At the DFT-r2SCAN level, Ca2GeSi2 (C2/m) shows an ε_2^inter(0.5 eV) of 37, an ε_2^inter(0.75 eV) of 20, an ε_2^inter(1 eV) of 19, an ε_2^inter(1.25 eV) of 20, an ε_2^inter(1.5 eV) of 16 and an ε_2^inter(2 eV) of 12.